wurtzite gallium nitride (P6₃mc, no. 186), Be incorporated on the Ga sublattice, most stable configuration of each charge state by r2SCAN (remark: not checked against measurements) → lowest principal value of the elastic dipole (positive if it expands the crystal) (charge 0) -5.9 eV, middle principal value of the elastic dipole (positive if it expands the crystal) (charge 0) -5.9 eV, highest principal value of the elastic dipole (positive if it expands the crystal) (charge 0) -3.3 eV